Simulation summary

DFT-LDA run on lithium niobate-type zinc metagermanate, rhenium at the germanium position, substituted fraction x = 1/8 (remark: doubtful: it includes the strain energy of another functional's geometry) finished: substitution energy = 1.7 eV
BEEF-vdW run on tetragonal GaPtZr4 [I422, no. 97], hafnium at the zirconium position, substituted fraction x = 1/16 finished: substitution energy = 0.1 eV
r2SCAN+rVV10 run on Ti5MnIr6 [P2/m], V substituting for Ti (next to 8 Ir and 4 Ti), 1 in 10 (remark: not the ground state; doubtful: it includes the strain energy of another functional's geometry) finished: substitution energy = 0.7 eV
DFT-LDA run on monoclinic Ga2In5As3Sb4 [Cm, no. 8], zinc at the gallium position (next to 1 As and 3 Sb), substituted fraction x = 1/6 (remark: doubtful: it includes the strain energy of another functional's geometry) finished: substitution energy = 0.4 eV
PET-MAD-S 1.6 (machine-learned potential) run on rhombohedral Ir3Ta2Mg2 [R-3m, no. 166], silver at the iridium position (11-fold site), substituted fraction x = 1/12 finished: substitution energy = 2.6 eV
SCAN run on hexagonal AlAu2Ca [P63/mmc, no. 194], hafnium at the calcium position, substituted fraction x = 1/8 (remark: doubtful: it includes the strain energy of another functional's geometry) finished: substitution energy = 0.8 eV
GGA-PBEsol run on cubic CuNiCoTi [F-43m, no. 216], rhodium at the nickel position, substituted fraction x = 1/8 finished: substitution energy = -0.4 eV
DFT-LDA run on NbPO5 [P4/nmm], Sn substituting for Nb, 1 in 4 (remark: doubtful: it includes the strain energy of another functional's geometry) finished: substitution energy = 6.7 eV
BEEF-vdW run on orthorhombic lead tetroxide [Pbam, no. 55], platinum at the lead position (site 2 of 2), substituted fraction x = 1/12 finished: substitution energy = 2.4 eV
r²SCAN run on Sc2HfN2 [R-3m], Y substituting for Sc, 1 in 14 finished: substitution energy = 0.6 eV
GAM run on trigonal Pt2Sn2TiSe10 [P3m1, no. 156], antimony at the platinum position (site 1 of 2), substituted fraction x = 1/6 (remark: doubtful: it includes the strain energy of another functional's geometry) finished: substitution energy = 0.5 eV
r²SCAN run on monoclinic TaSr2N3 [C2/c, no. 15], arsenic at the nitrogen position (site 1 of 4), substituted fraction x = 1/12 finished: substitution energy = 1.6 eV